At the HSE level, AlBAs2 (I-42d) shows a computed band gap of 1.5 eV.

When SnO2 (P42/mnm) is measured, the band gap is 3.54 eV (tetragonal, 300 K). According to HSE, rutile tin dioxide has a computed band gap of 2.8 eV.

According to TASK, K6NaMg7H8F13 (P4mm) has a computed band gap of 5.8 eV.

At the HSEsol level, ZnGaAlSiAs4 (I-4) shows a computed band gap of 1.7 eV.

According to HSE, Mg2Zn3(Br3)2(OH)8 (P-1) has a computed band gap of 2.4 eV.

According to r²SCANh, Pb3Mo2O9 (R-3m) has a computed band gap of 3.0 eV.

At the HSE level, Na2HgSiS4 (I-4) shows a computed band gap of 3.3 eV.

At the HSE level, MgTa2N4 (Cmcm) shows a computed band gap of 1.3 eV.

At the HSE level, Sb12SiO20 (I-4) shows a computed band gap of 4.1 eV.

According to HSE, TaOCl2 (tantalum oxide dichloride) (C2/m) has a computed band gap of 1.8 eV.

According to HSE, AuAlO2 (R-3m) has a computed band gap of 1.8 eV.

According to HSE, CuCd3AlTe5 (C2221) has a computed band gap of 1.7 eV.

According to HSE, K4Na3LiSi8 (P21/c) has a computed band gap of 1.9 eV.

At the r²SCAN level, CaLa3C6 (R3c) shows a computed band gap of 0.0 eV.

Measurements on ZnS0.5Te0.5 (alloy) find a band gap of 2.36 eV. According to HSE, Zn2TeS (I-42d) has a computed band gap of 2.4 eV.

At the HSE level, hexagonal molybdenum disilicide shows a computed band gap of 0.5 eV.